DFT results

PBE predicts that a neutral Zr vacancy (site 3 of 3) in Zr5C2N3 [R-3m] (40-atom cell, from the pure elements) has an E_f of 3.54 eV.

LDA predicts that a neutral vacant Sb site (VSb) in BSbO4 [I-4, No. 82] (24-atom cell, from the pure elements) (remark: doubtful: it includes the strain energy of another functional's geometry) has an E_f of 11.97 eV.

optB88-vdW gives a neutral Te self-interstitial (Te_i) in Pt2S2SeTe [Pm, No. 6] (24-atom cell, from the pure elements) (remark: doubtful: it includes the strain energy of another functional's geometry) an E_f of 3.55 eV.

BLYP predicts that a neutral vacant Si site (VSi) in beta-Si3N4 (28-atom cell, N-rich) (remark: doubtful: it includes the strain energy of another functional's geometry) has an E_f of 7.88 eV.